## orthorhombic Pb3O4 (Pbam, No. 55)
optB88-vdW results
theoretical lowest direct bandgap: 1.433 eV

## PdF2-type NiF2 (Pa-3), spins tetrahedral
DFT-HSE06 results
theoretical lowest direct bandgap: 5.776 eV
largest local magnetic moment (spin contribution): 1.794 μB
total energy relative to the ferromagnetically initialised calculation: -8.525 meV per Ni atom
expt.: NiF2 (P42/mnm): band gap = 9.0 eV; NiF2 (tetragonal, P42/mnm): ordered moment = 2 μB (for Ni, 23 K)

## trigonal Ga2Al2PAs3 (P3m1, No. 156), uniaxial [0001] strain of -1%
LC-ωPBE results
theoretical lowest direct bandgap: 6.520 eV
strain energy: 1.343 meV atom⁻¹
stress along the uniaxial loading direction (positive for tension): -1.836 GPa

## monoclinic Ge3Si (P21/m, No. 11), (001) biaxial strain, ε_∥ = +2%, ε_⊥ = 0
DFT-r2SCAN results
remark: doubtful: the gap is so narrow that the bands may be crossed or inverted
theoretical lowest direct bandgap: 0.105 eV

## rhombohedral In2AlGaSe6 (R3m, No. 160), uniaxial [11-20] strain of -1.5%
HSE06+D3(BJ) results
theoretical lowest direct bandgap: 1.429 eV

## C13H9BrN2O2Se (P21/c)
DFT (LDA) results
theoretical lowest direct bandgap: 1.545 eV

## triclinic C6H8Al2O4 (P-1, No. 2), uniaxial [001] strain of +2%
evGW@r2SCAN results
theoretical lowest direct bandgap: 6.268 eV

## tetragonal MgSn3O4 (I4mm, No. 107), in the CdSn3O4 lattice
HSE06+D3(BJ) results
theoretical lowest direct bandgap: 2.513 eV
orientationally averaged effective hole mass (harmonic average): 1.063 m₀